DFT (r2SCAN) predicts that tetragonal Th2Ta (space group I4/mcm, no. 140) has a bulk modulus B_0 of 75 GPa.

DFT (PBEsol) predicts that orthorhombic NaRhIrP (space group Cmcm, no. 63) has a bulk modulus B_0 of 133 GPa.